formula, system, functional, remark, out-of-plane electric field in the film (negative if it opposes the polarization) [MV/cm]
"TiN/o-Hf₀.₅Zr₀.₅O₂/TiN stack in short circuit ((001)-oriented Pca2_1 film, Ti-terminated (111) electrodes)", "8 cation planes thick, ordered alloy, rock-salt TiN strained to fit the film, abrupt single-domain model, polarization counted from cubic fluorite, with Pt in place of the metal of the electrode's first plane at its top interface, polarized toward the top interface", RPBE on r²SCAN+rVV10 geometries, not checked against measurements; an electrode reconstructed, 9.0